First-principles data

At the DD-r²SCANH level, a Sc-on-Cu substitution (Sc_Cu) in 3R-YCuO2 (1 in 7) shows a theoretical width of the largest electronic gap close to E_F of 2.068 eV and a theoretical HOMO-LUMO energy gap ΔE_HL of 1.913 eV. When undoped YCuO2 (phase not stated) is measured, the optical gap is 3.5 eV.